Computed values

Formula	Space group	Case	Functional	Remark	Result
hydroxylated α-cristobalite SiO₂(101) (single silanols, 4.9 OH/nm²)	-	band of the Si-O stretch of OH bonded to Si (mixed with the motion of the slab's own bonds; bend of OH bonded to Si; one mode per cell) at the reacting site before the step O-Hf(C5H5)(NMe2)(OH)* + H2O → O-Hf(C5H5)(OH)2* + HNMe2 (earlier: HfCp(NMe2)3 binds at O-H and loses NMe2 as HNMe2, then H2O replaces the grafted group's NMe2 with OH, releasing HNMe2), 1.6 nm² supercell	DFT-PBEsol	not checked against measurements; rough, from few k-points	IR intensity per cell summed over both in-plane directions 54 km/mol
CH3CH2O adsorbed on Rh(111) precovered with 9.9 F per nm²	-	1.01 nm² cell	RPBE//rev-vdW-DF2	the same calculation in rev-vdW-DF2 missed its lab check on clean surfaces	formation energy w.r.t. CH₄(g) + H₂O(g) + H₂(g) 2.45 eV; change in adsorption energy relative to the clean surface (positive = weaker binding) 0.12 eV
cubic BAs	F-43m, No. 216	Nb(B)	hybrid DFT (HSE06)	-	shortest Nb–B bond length, q = -1 2.12 angstrom; Δr(Nb) from the lattice site, q = -1 2.03 angstrom; shortest Nb–B bond length, q = -2 2.12 angstrom; Δr(Nb) from the lattice site, q = -2 2.08 angstrom
w-AlN	-	Hf(Al)–Hf(Al) center, charge 0, spin 1, about Cs symmetry, nucleus: Hf with 5 N at 2.05 to 2.90 Å, part of the defect and with the most spin, mean of 2 alike	DD-PBE0 on HSE06 geometries	hardly checked against measurements for such a metal; the ground state is unsure; the orbital term is left out, and may be large; the isotropic part lacks core polarization	¹⁷⁷Hf isotropic hyperfine parameter a_iso 59.1 MHz; ¹⁷⁷Hf anisotropic hyperfine parameter b (A∥ = a + 2b) 14.4 MHz
amorphous Ga-Zn mixed oxide with a molar Ga-to-Zn ratio of 2:1	-	O atom (bonded to 3 Ga; 3.66 Å from the defect) at an O vacancy holding two H (charge +2; as one H on metal and a hydroxyl; the missing O was bonded to 2 Ga and 2 Zn; nearest metals Ga at 1.7 Å, Ga at 2.3 Å, Zn at 2.4 Å, Zn at 2.5 Å and Ga at 3.5 Å)	DFT (r2SCAN)	such values missed their lab check; a learned potential made the glass	electric quadrupole coupling constant C_Q of the O-17 nucleus 5.80 MHz; electric field gradient asymmetry parameter 0.08
the gas-phase oxidative addition Ir(Me-amd)(CO)2 + CH3OH → IrH(Me-amd)(CH3O)(CO)2	-	Me-amd: N,N'-dimethylacetamidinate	PW6B95-D3(BJ)//ωB97X-D3(BJ)	the same calculation in ωB97M-V missed its lab check on transition metals' reaction enthalpies; a species has a lower, rearranged form	molar reaction enthalpy Δ_rH at T = 298 K 26.6 kJ mol⁻¹
RhSi	Pnma, No. 62	Br hopping between interstitial positions, at the rate-limiting saddle point for three-dimensional migration, Br adjacent to 3 Rh and 3 Si, host Si shifted off the lattice sites, while at equilibrium Br replaces one Si and pushes it out	DFT (r2SCAN)	rough, from a coarse k-mesh	defect relaxation volume 30.5 Å^3
TaN(100) (cubic, clean, distorted)	-	surface Ta atom (bonded to 5 N, and to O of the adsorbate; 0.6 Å below the adsorbate-free surface's top heavy atom) beside intact adsorbed AlMe2(OiPr), at a coverage of 0.65/nm²	r2SCAN ΔSCF on r2SCAN+rVV10 geometries	its lab check passed, but had no case like this; the thin slab distorts; the surface is metastable, as it has a lower form; the slab is probably too thin, so it may be 0.4 eV off; its calibration, in a metal, may not carry over	BE(Ta 4f7/2) relative to the Fermi edge with single-line experimental calibration 24.01 eV